| compound | functional | closest Pt separation at the diffusion saddle point (lowest-barrier hop) [angstrom] | adatom height at the transition state of the easiest hop, relative to the clean surface's outermost atom [angstrom] | q_Bader at the saddle point of the easiest hop [e] | adatom local spin magnetic moment, magnitude, by Hirshfeld analysis at the saddle of the minimum-barrier hop [μB] |
|---|---|---|---|---|---|
| a single Mn adatom on Pt(100) | r2SCAN+rVV10 | 2.43 | 1.95 | 0.90 | 4.66 |